First-principles data

Si dangling bond (backed by two O and one Si) with B in place of the Si near the interface of SiO2 on Si0.75Ge0.25(110) strained to Si, 1.4 Å deep in a-SiO2, measured from interface 1 | r2SCAN (remark: one site in one model; shallow levels aren't counted) | defect charge q stable over the whole Si0.75Ge0.25 bandgap 0.00 e
Si vacancy near the interface of HfO2/SiO2 on Si0.75Ge0.25(001) strained to Si, 3.1 Å below interface 1 on the Si0.75Ge0.25 side, top SiO2/Si0.75Ge0.25(001) interface | HISS (remark: one site in one model; shallow levels aren't counted; the defect moves or rebonds away from this site) | defect charge q stable over the whole Si0.75Ge0.25 bandgap -4 e